{"formula": "am-InGaZnO4", "case": "O atom (bonded to 2 In, 1 Ga and 1 Zn; 3.67 Å from the defect) at interstitial H (charge -1; as a hydroxyl; nearest metals Ga at 2.6 Å, Zn at 2.6 Å, Zn at 2.8 Å, In at 2.9 Å and In at 3.1 Å)", "xc": "HSE06 on r²SCAN geometries", "remark": "such values missed their lab check; a learned potential made the glass; metals trap two of the electrons, and in HSE06 such forms are almost never as stable as charge +1", "¹⁷O NMR quadrupolar coupling parameter C_Q [MHz]": 4.11}